Na2CoAuH6 (space group P-3m1) by DFT (r2SCAN) → mean Bader charge (Na) 0.86 e, mean Bader charge (Co) 0.33 e, mean Bader charge (Au) -0.12 e, mean Bader charge (H) -0.32 e